Calculated properties

lithium gallium scandium oxide Li2GaScO4 (P2/m) | vdW-DF3-opt1 | electron band mass: 0.49 m₀
ordered In0.25Al0.75N (R3m) | GW (G₀W₀@PBEsol) | computed minimum direct band gap: 2.242 eV
barium copper silicide Ba2CuSi (R3m) | PBEsol | compression modulus: 13 GPa
intermetallic W3Rh5 (Amm2), under an applied pressure of 3 GPa | v2-sregTM | computed band-gap energy: 0.00 eV
Zr2N2O (I4/mmm) | PBEsol | compression modulus: 157 GPa
intermetallic NbNi2 (Fmmm) | SG4 | computed band-gap energy: 0.00 eV
ordered Ti0.5Zr1.5Ga (Fmm2) | HSE12 | DOS near EF (about ±0.2 eV): 0.667 states/eV per atom
TaNb5As2P4 (Imm2), -2% (001) biaxial strain | PBEsol | atomic volume: 15.7 Å3/atom
Al6P3SbAs2 (Cm) | PBEsol | lowest optical phonon frequency at Γ (imaginary shown as negative): 54.85 cm^-1
ordered Mg0.2Cd0.6Hg0.2Se (R3m) | LDA | atomic volume: 27.3 Å3/atom
lanthanum ruthenium rhodium boride LaRuRh2B (P4/mmm) | PBEsol | ρ(300 K): 18.9 μΩ·cm
Al2Ga3N4P (Imm2) | r2SCAN | mean interatomic distance between gallium and its 2 nearest neighbouring atoms: 1.992 Å
CsPN2 (Fd-3m) | HSE06+BSE | n at 589 nm including e–h interaction: 2.265
CaZr2TeO8 (Cmmm), -3% (001) biaxial strain | AM05 | computed band-gap energy: 2.65 eV
intermetallic AuMg4 (I4/mmm) | HSE06 | atomic volume: 20.5 Å3/atom
niobium sulfide NbS2 (R-3m) | optB88-vdW | lowest optical phonon frequency at Γ (imaginary shown as negative): 201.9 cm^-1